Computed values

According to HSE06+D3(BJ), monoclinic HfZrPtSe3STe2 [Cm, #8] (remark: doubtful: it includes the strain energy of another functional's geometry) has a mixing energy relative to Hf2PtSe3STe2 and Zr2PtSe3STe2 in the Cm structure of -2.700 meV per atom.